First-principles data

Calculations on O vacancy in the vicinity of the a-Al2O3/a-ZrO2 interface (0.6 Å from interface 1 on the amorphous ZrO2 side) with DFT-r2SCAN (remark: one site in one model; shallow levels aren't counted; a lower structure may be missing) yield a stable charge with the Fermi level at the VBM of amorphous ZrO2 of 2 e and a stable charge with the Fermi level at the CBM of amorphous ZrO2 of 0.00 e.